{"compound": "Rb3PdF5", "space_group": "P4/mbm", "method": "r²SCAN", "remark": "has imaginary modes", "largest imaginary phonon frequency [cm-1]": -63, "maximum phonon frequency [cm-1]": 572, "highest Γ-point LO phonon wavenumber [cm-1]": 572}
{"compound": "CuNiF2", "space_group": "R-3m", "method": "r²SCAN+U+rVV10", "remark": "has imaginary modes", "largest imaginary phonon frequency [cm-1]": -82}
{"compound": "AgAl(SeO4)2", "space_group": "C2/m", "method": "r²SCAN", "remark": "has imaginary modes", "largest imaginary phonon frequency [cm-1]": -20, "maximum phonon frequency [cm-1]": 987, "highest Γ-point LO phonon wavenumber [cm-1]": 987}
{"compound": "Sr3SiO5", "space_group": "I4/mcm", "method": "r²SCAN", "remark": "has imaginary modes", "largest imaginary phonon frequency [cm-1]": -89, "maximum phonon frequency [cm-1]": 1007, "highest Γ-point LO phonon wavenumber [cm-1]": 1005}